Calculated properties

With PBEsol, we obtain for the step along [1-10] on the (110) surface of NiAl (space group Pm-3m) (unreconstructed, one layer high, from the vicinal (3 3 -1) surface with terraces 8.6 Å wide, second lowest-energy edge termination in PBEsol at midway chemical potentials, whose least coordinated atom is Ni with 7 neighbours, with 0.5 fewer Al atoms per period than the crystal and its terraces would have, for the Ni atom with 7 neighbours within 2.98 Å) an outward relaxation perpendicular to the vicinal surface relative to the bulk-terminated position of -0.26 Å, an average bond length change relative to bulk of -5.4 % and an ε_d − E_F (occupied states only) of -1.56 eV.
Calculations on one Au atom on free-standing monolayer 1H-MoTe2 with one Te vacancy in the upper face (where it lands from above, in a periodic sheet of 62 atoms) with HSE06+rVV10 on r²SCAN+rVV10 geometries yield a HOMO level, with the atom-side vacuum level as zero of -5.01 eV and a lowest unoccupied eigenvalue aligned to the electrostatic vacuum potential on the atom's side of -4.14 eV.
Calculations on a surface O atom (bonded to Zn, and to Si of the adsorbate; 0.1 Å above the adsorbate-free surface's top heavy atom) beside the adsorbed product of the step O-H* + SiMe3(NMe2) → O-SiMe3* + HNMe2 on hydroxylated w-ZnO(0001) with a bridging OH coverage of 5.6 nm⁻² (adsorption density 0.92 nm⁻²) with r²SCAN ΔSCF on r²SCAN+rVV10 geometries (remark: its lab check passed, but had no case like this; the slab has an unscreened polarization field; the slab's own field lowers the top's lines by roughly 0.2 eV against the substrate's; the product may have lower forms) yield an O 1s binding energy (referenced to the vacuum level of the adsorbate-free surface, calibrated to one measured line) of 533.70 eV, an E_B(O 1s) − E_B(substrate O 1s) of 0.43 eV and a ΔBE_initial(O 1s) vs. substrate peak of -0.10 eV.
With PBE0-D3(BJ)//ωB97X-D3(BJ), we obtain for the gas-phase EI fragmentation pathway RuCl(NH2) + e⁻ → Ru(NH2) + Cl⁺ + 2e⁻ (remark: not checked against measurements) a thermochemical threshold E_th(0 K) of 17.10 eV.
Calculations on a N_O-N_O pair in monoclinic hafnia (space group P2_1/c) (charge +1, at a 3-fold site of O, C1 symmetry, atom: the other of the defect's two N, with 1 N and 2 Hf as neighbours) with r²SCAN yield a maximum eigenvalue of the atom's 3×3 on-site Hessian block (all other atoms frozen) of 36.5 eV/Å², an on-site IFC (intermediate axis, other atoms fixed) of 17.3 eV/Å² and a smallest eigenvalue of the on-site force-constant matrix with all other atoms held fixed of 6.17 eV/Å².
With HSE06, we obtain for Re_Zr in monoclinic zirconium dioxide (space group P2_1/c) (spin magnetic moments of 3 and 2 μB in charge states 0 and -1, respectively) an acceptor ionization energy (0/1−) of 4.64 eV and a (0/1−) level's depth below the conduction band minimum of 0.65 eV.
With r²SCAN+rVV10//rev-vdW-DF2, we obtain for scission of surface-bound RhCl(CO) into surface-bound RhCl and CO on Rh(111) (remark: the same calculation in rev-vdW-DF2 missed its lab check; an earlier saddle may be higher; the slab's lower magnetic state isn't used) an E_a from the adsorbed reactant of 0.51 eV.
With rev-vdW-DF2, we obtain for an adlayer of NH on the Si termination of C54-structured TiSi2(111) (A = 1.36 nm²) (remark: not checked against measurements; the surface itself rearranges; lies above a mixture of thinner and denser layers in rev-vdW-DF2) an average formation energy per adsorbate with respect to NH3 and H2 gases, 8.8 adsorbates/nm² of -0.49 eV.